Calculated properties

crystal & system & theory & remark & result \\
\hline
N$_{2}$H$_{4}$ on a suspended single layer of WSe$_{2}$ & non-dissociative adsorption, θ = 0.66 nm⁻² & r2SCAN+rVV10 & not checked against measurements & E$_{ads}$ (negative for stable adsorption) -0.27 eV \\
pyrrole adsorbed on Si0.5Ge0.5(100)-(2×1), with one H on each dimer atom & non-dissociative adsorption, θ = 0.82 nm⁻² & RPBE-D3//r2SCAN+rVV10 & not checked against measurements; one random arrangement of the alloy & E$_{ads}$ (negative for stable adsorption) -0.32 eV \\
adsorbed ZrCl$_{4}$ on hydroxylated hexagonal-phase La$_{2}$O$_{3}$(0001) with a hydroxyl density of 10.0 OH nm⁻² & non-dissociative adsorption, θ = 0.83 nm⁻² & r2SCAN+rVV10 & not checked against measurements; one of several forms of this termination; the surface is metastable, as it has a lower form; a bond of the surface opens & E$_{ads}$ (negative for stable adsorption) -3.88 eV \\
SiMe2Cl2 adsorbed on bare RuAl(110) & non-dissociative adsorption, θ = 1.00 nm⁻² & rev-vdW-DF2 & the same calculation in r2SCAN+rVV10 missed its lab check; at best metastable, as a reacted form is lower in r2SCAN+rVV10 & E$_{ads}$ (negative for stable adsorption) -0.84 eV \\
CH3CHCH2 adsorbed on Si-terminated CoSi2(111) & - & rev-vdW-DF2 & this method missed its lab check & adsorption energy (negative values indicate binding) -0.65 eV; E$_{form}$ using CH$_{4}$ gas and H$_{2}$ gas as references 2.18 eV \\
cyclo[CH2CH2CH2CH2CH2CH2] adsorbed on Al-terminated γ-TiAl(110) & - & optB88-vdW//rev-vdW-DF2 & the same calculation in rev-vdW-DF2 missed its lab check & adsorption energy (negative values indicate binding) -0.48 eV; E$_{form}$ using CH$_{4}$ gas and H$_{2}$ gas as references 3.34 eV \\
SiMe3(OH) adsorbed on hydroxylated anatase TiO2(001), with 4.7 terminal OH per nm² & non-dissociative adsorption, θ = 0.78 nm⁻² & RPBE-D3//r2SCAN+rVV10 & not checked against measurements; the real surface's reconstruction is left out & E$_{ads}$ (negative for stable adsorption) -0.95 eV \\
NMe3 adsorbed on bare β-Mo2N(001) & non-dissociative adsorption, θ = 0.69 nm⁻² & vdW-DF2 & the same calculation in r2SCAN+rVV10 missed its lab check; the surface is metastable, as it has a lower form & E$_{ads}$ (negative for stable adsorption) -1.10 eV \\
H$_{2}$S/Re(0001), clean surface & non-dissociative adsorption, θ = 0.95 nm⁻² & vdW-DF2 & the same calculation in r2SCAN+rVV10 missed its lab check; at best metastable, as a reacted form is lower in r2SCAN+rVV10 & E$_{ads}$ (negative for stable adsorption) -0.35 eV \\
Si(CH$_{3}$)$_{3}$(OC(CF$_{3}$)(CHC(CF$_{3}$)(O)))/Ru(0001) & - & r2SCAN+rVV10//rev-vdW-DF2 & the same calculation in rev-vdW-DF2 missed its lab check & adsorption energy (negative values indicate binding) -3.53 eV; formation energy, gas references CH$_{4}$, SiH$_{4}$, H$_{2}$O, HF and H$_{2}$ 7.19 eV \\
HCl on amorphous SiO$_{2}$ bearing 4.1 nm⁻² F & non-dissociative adsorption, θ = 0.69 nm⁻² & CCSD(T)-corrected RPA+rSE//r2SCAN+rVV10 & not checked against measurements; one small patch, and a learned potential made the glass; the surface is metastable, as it has a lower form & E$_{ads}$ (negative for stable adsorption) -0.24 eV \\
AlCpI2 adsorbed on Al-terminated Al3Ti(110) & - & optB88-vdW//rev-vdW-DF2 & the same calculation in rev-vdW-DF2 missed its lab check; some starts fell apart, so it may be short-lived & adsorption energy (negative values indicate binding) -2.41 eV; formation energy relative to Al(s), CH$_{4}$(g), HI(g) and H$_{2}$(g) 1.27 eV \\
SF$_{6}$ on fluorinated monoclinic HfO$_{2}$($\bar{1}$11) with 18.3 F/nm² & non-dissociative adsorption, θ = 0.76 nm⁻² & RPBE-D3//r2SCAN+rVV10 & not checked against measurements; the surface is metastable, as it has a lower form & E$_{ads}$ (negative for stable adsorption) -0.14 eV \\
MgCp2 adsorbed on bare rutile SnO2(110) & non-dissociative adsorption, θ = 0.78 nm⁻² & r2SCAN+rVV10 & not checked against measurements; partly dissociated, with a bond stretched by over 18%; depends on the slab's thickness & E$_{ads}$ (negative for stable adsorption) -3.40 eV \\
MoO$_{2}$Br$_{2}$* on O-precovered Mo(110), 6.2 O nm⁻² & supercell area of 1.12 nm² & RPBE//rev-vdW-DF2 & the same calculation in rev-vdW-DF2 missed its lab check on clean surfaces; the layer rearranges into a higher form than its reference, and a lower one may exist; it may split as it lands & adsorption energy (negative values indicate binding) -1.85 eV; ΔΔE_ads vs. clean surface (positive = weaker binding) 1.45 eV \\
Al(C2H5)3 adsorbed on Al-terminated θ-CuAl2(001) precovered with 1.1 acac per nm² & 1.83 nm² cell, acac: acetylacetonate & RPBE//rev-vdW-DF2 & the same calculation in rev-vdW-DF2 missed its lab check on clean surfaces; the surface itself rearranges; it may split as it lands & adsorption energy (negative values indicate binding) -0.02 eV \\